| Formula | Space group | Method | Remark | Result |
|---|---|---|---|---|
| YCo2B2 | I4/mmm | HSE06 | not checked against measurements | ρλ along the a axis at constant λ 19.2 ×10⁻¹⁶ Ω m²; resistivity–mean free path product for transport along c, constant-λ approximation 10.7 ×10⁻¹⁶ Ω m²; directionally averaged resistivity–mean free path product, constant-λ approximation 15.2 ×10⁻¹⁶ Ω m² |
| gas-phase dissociative electron attachment e⁻ + SnH2(PMe3) → SnH(PMe3)⁻ + H | - | B2GP-PLYP-D3(BJ)//ωB97X-D3(BJ) | not checked against measurements; a ground state's spin is unsure | thermodynamic threshold (T = 0 K) 2.20 eV |